Calculated properties

compound & symmetry & system & method & lattice thermal conductivity along the a axis within a single 100 nm grain [W/m-K] & grain-interior phonon thermal conductivity parallel to b at 100 nm grain size [W/m-K] & phonon thermal conductivity in the c direction inside one 100 nm grain [W/m-K] \\
\hline
monoclinic Cu2In2SiS6 & #9 & at 300 K & DFT (r2SCAN) & 0.81 & 0.75 & 0.78 \\